DFT results

rutile titanium dioxide in P42/mnm, #136, Ga(Ti), charge +1, spin 1, about Cs symmetry, nucleus: O with 1 Ga at 2.02 Å and 2 Ti at 2.12 to 2.13 Å, with the most spin, mean of 2 alike
functional: DFT-HSE06
smallest-magnitude principal value of the ¹⁷O hyperfine tensor: 39.7 MHz
¹⁷O A-tensor eigenvalue of intermediate magnitude: 40.0 MHz
¹⁷O HFC principal value Aii (greatest in magnitude): -156 MHz
core-polarization contribution to the ¹⁷O isotropic hyperfine coupling constant: 56.0 MHz

HfSiO4 in I41/amd, vacancy of Si, charge -1, spin 1/2, about C1 symmetry, nucleus: O with 2 Hf at 1.95 to 1.96 Å, 2.49 Å from the atom with the most spin
functional: DFT-HSE06
smallest-magnitude principal value of the ¹⁷O hyperfine tensor: -13.1 MHz
¹⁷O A-tensor eigenvalue of intermediate magnitude: -13.3 MHz
¹⁷O HFC principal value Aii (greatest in magnitude): -30.6 MHz
core-polarization contribution to the ¹⁷O isotropic hyperfine coupling constant: 4.41 MHz

monoclinic HfO2 in P21/c, Ti on Hf's site next to a vacancy of O, charge -2, spin 1, on the O site with 4 Hf at a mean 2.20 Å, about C1 symmetry, nucleus: O with 2 Hf at 1.98 to 2.04 Å and 1 Ti at 2.17 Å, 2.17 Å from the atom with the most spin
functional: DFT-HSE06
smallest-magnitude principal value of the ¹⁷O hyperfine tensor: 1.28 MHz
¹⁷O A-tensor eigenvalue of intermediate magnitude: 2.98 MHz
¹⁷O HFC principal value Aii (greatest in magnitude): 3.49 MHz
core-polarization contribution to the ¹⁷O isotropic hyperfine coupling constant: 0.12 MHz

α-quartz silica in P3221, #154, C(Si)–As(Si) center, charge 0, spin 1/2, about C1 symmetry, nucleus: O with 1 C at 1.39 Å and 1 Si at 1.66 Å, 3.94 Å from the atom with the most spin
functional: DFT-HSE06
remark: this charge is never the stable one
smallest-magnitude principal value of the ¹⁷O hyperfine tensor: 2.62 MHz
¹⁷O A-tensor eigenvalue of intermediate magnitude: 2.73 MHz
¹⁷O HFC principal value Aii (greatest in magnitude): -16.8 MHz
core-polarization contribution to the ¹⁷O isotropic hyperfine coupling constant: 5.31 MHz

alpha-alumina in R-3c, #167, Ga(Al), charge -1, spin 1/2, about C3 symmetry, nucleus: O with 4 Al at 1.86 to 1.99 Å, 3.2 Å from the atom with the most spin, mean of 3 alike
functional: DFT-HSE06
remark: this charge is never the stable one
smallest-magnitude principal value of the ¹⁷O hyperfine tensor: -7.39 MHz
¹⁷O A-tensor eigenvalue of intermediate magnitude: -7.42 MHz
¹⁷O HFC principal value Aii (greatest in magnitude): -9.19 MHz
core-polarization contribution to the ¹⁷O isotropic hyperfine coupling constant: 0.10 MHz

beta-gallium oxide in C2/m, #12, N(O)–F(O) center, charge +1, spin 1/2, on the O site with 3 Ga at a mean 1.91 Å and the O site with 3 Ga at a mean 1.87 Å, about C1 symmetry, nucleus: O with 3 Ga at 1.84 to 1.97 Å, 2.69 Å from the atom with the most spin
functional: DFT-HSE06
smallest-magnitude principal value of the ¹⁷O hyperfine tensor: -10.8 MHz
¹⁷O A-tensor eigenvalue of intermediate magnitude: -10.8 MHz
¹⁷O HFC principal value Aii (greatest in magnitude): -37.6 MHz
core-polarization contribution to the ¹⁷O isotropic hyperfine coupling constant: 7.27 MHz

InGaZnO4 in P2/m, Tc on Ga's site, Ga and Zn ordered in rows, charge +3, spin 1/2, about Cs symmetry, nucleus: O with 1 Tc at 1.84 Å and 3 In at 2.34 to 2.38 Å, 1.84 Å from the atom with the most spin
functional: DFT-HSE06
smallest-magnitude principal value of the ¹⁷O hyperfine tensor: 8.32 MHz
¹⁷O A-tensor eigenvalue of intermediate magnitude: 14.9 MHz
¹⁷O HFC principal value Aii (greatest in magnitude): -36.1 MHz
core-polarization contribution to the ¹⁷O isotropic hyperfine coupling constant: 9.46 MHz

wurtzite ZnO in P63mc, Mn on Zn's site, charge +1, spin 2, about Cs symmetry, nucleus: O with 1 Mn at 1.89 Å and 3 Zn at 2.00 to 2.06 Å, 1.89 Å from the atom with the most spin, mean of 2 alike
functional: DFT-HSE06
smallest-magnitude principal value of the ¹⁷O hyperfine tensor: -0.11 MHz
¹⁷O A-tensor eigenvalue of intermediate magnitude: -8.68 MHz
¹⁷O HFC principal value Aii (greatest in magnitude): -10.3 MHz
core-polarization contribution to the ¹⁷O isotropic hyperfine coupling constant: 1.08 MHz

ordered Hf0.5Zr0.5O2 in Pc, #7, O(i), polar orthorhombic phase, Hf and Zr in alternate (001) planes, charge -1, spin 1/2, about C1 symmetry, nucleus: O with 2 Hf at 2.06 to 2.15 Å and 1 Zr at 2.09 Å, 2.51 Å from the atom with the most spin
functional: DFT-HSE06
remark: this charge is never the stable one
smallest-magnitude principal value of the ¹⁷O hyperfine tensor: -0.57 MHz
¹⁷O A-tensor eigenvalue of intermediate magnitude: -0.69 MHz
¹⁷O HFC principal value Aii (greatest in magnitude): -14.1 MHz
core-polarization contribution to the ¹⁷O isotropic hyperfine coupling constant: 3.59 MHz

Si2N2O in Cmc21, B on Si's site next to interstitial H, charge -1, spin 1/2, about C1 symmetry, nucleus: O with 1 B at 1.48 Å and 1 Si at 1.60 Å, 2.29 Å from the atom with the most spin
functional: DFT-HSE06
remark: this charge is never the stable one
smallest-magnitude principal value of the ¹⁷O hyperfine tensor: -14.9 MHz
¹⁷O A-tensor eigenvalue of intermediate magnitude: -15.0 MHz
¹⁷O HFC principal value Aii (greatest in magnitude): -36.1 MHz
core-polarization contribution to the ¹⁷O isotropic hyperfine coupling constant: 5.29 MHz

tetragonal SrTiO3 in I4/mcm, vacancy of O next to a vacancy of Sr, charge +1, spin 1/2, on the O site with 4 Sr and 2 Ti at a mean 2.49 Å, about C1 symmetry, nucleus: O with 2 Ti at 1.87 to 1.94 Å and 3 Sr at 2.77 to 2.84 Å, 2.68 Å from the atom with the most spin
functional: DFT-HSE06
remark: this charge is never the stable one; some of the distortion may be the host's own
smallest-magnitude principal value of the ¹⁷O hyperfine tensor: 0.37 MHz
¹⁷O A-tensor eigenvalue of intermediate magnitude: 1.10 MHz
¹⁷O HFC principal value Aii (greatest in magnitude): -6.31 MHz
core-polarization contribution to the ¹⁷O isotropic hyperfine coupling constant: 1.75 MHz

4H-silicon carbide in P63mc, #186, O(i)–B(Si) center, 4H polytype, charge 0, spin 1/2, on the hexagonal site of Si, about C1 symmetry, nucleus: O with 1 B at 1.38 Å and 1 C at 1.44 Å, part of the defect, 2.29 Å from the atom with the most spin
functional: DFT-HSE06
smallest-magnitude principal value of the ¹⁷O hyperfine tensor: -120 MHz
¹⁷O A-tensor eigenvalue of intermediate magnitude: -121 MHz
¹⁷O HFC principal value Aii (greatest in magnitude): -149 MHz
core-polarization contribution to the ¹⁷O isotropic hyperfine coupling constant: 5.47 MHz